At the PBEsol level, mercury at the indium position in In2Ca5 (C2/c) (1 out of 8) shows a substitutional energy of 0.1 eV.
At the LAK level, iodine at the bromine position (site 1 of 2) in SnAg2GeBr6 (R3) (1 out of 18) (remark: doubtful: it includes the strain energy of another functional's geometry) shows a substitutional energy of 0.4 eV.
At the r2SCAN+rVV10 level, sulfur at the phosphorus position in Al5PSb4 (Cm) (1 out of 5) shows a substitutional energy of 0.3 eV.
According to HSE06, copper at the manganese position in manganese selenide (MnSe) (I-4m2) (1 out of 16) (remark: doubtful: it includes the strain energy of another functional's geometry) has a substitutional energy of 2.3 eV.
At the PBEsol level, Li substituting for P (site 4 of 5) in BeP2 (C2/c) (1 in 32) shows a substitutional energy of 1.9 eV.
At the r²SCAN level, phosphorus at the selenium position (site 1 of 2) in ZnY4Se3 (I4/mmm) (1 out of 12) shows a substitutional energy of 0.6 eV.
At the PET-MAD-S 1.6 (machine-learned potential) level, arsenic at the selenium position (next to 2 Pb and 4 Sn) in SnPbSe2 (P-1) (1 out of 12) shows a substitutional energy of 1.0 eV.
At the HSE06 level, Pd substituting for Ta in Ta2Si (I4/mcm) (1 in 16) shows a substitutional energy of 0.7 eV.
At the r²SCAN level, gold at the platinum position in PtCoFe6 (Pmmm) (1 out of 4) shows a substitutional energy of 1.4 eV.
At the PBEsol level, titanium at the niobium position in Sn5Nb (Pmma) (1 out of 4) shows a substitutional energy of -0.5 eV.
At the PET-OMat-S (machine-learned potential) level, boron at the carbon position in tin(II) oxalate (SnC2O4) (C2/c) (1 out of 12) (remark: doubtful: it includes the strain energy of another functional's geometry) shows a substitutional energy of -0.8 eV.
At the r2SCAN+D3(BJ)-ATM level, silver at the aluminum position in aluminum nitride (AlN) (Fm-3m) (1 out of 27) shows a substitutional energy of 8.6 eV.
At the r2SCAN+SOC level, zinc at the indium position (site 1 of 2) in Al4In2N5As (P3m1) (1 out of 6) shows a substitutional energy of -1.0 eV.
According to r2SCAN+rVV10, Mn substituting for Zr in Zr3Ta2Ge3 (P63/mcm) (1 in 12) (remark: doubtful: it includes the strain energy of another functional's geometry) has a substitutional energy of 1.5 eV.
At the r²SCAN level, bismuth at the silicon position in zinc silicate-V (Imma) (1 out of 4) shows a substitutional energy of 6.9 eV.
According to MACE-MPA-0 (machine-learned potential), titanium at the vanadium position (site 1 of 2) in V2NbTa3C6 (P4mm) (1 out of 8) has a substitutional energy of -1.7 eV.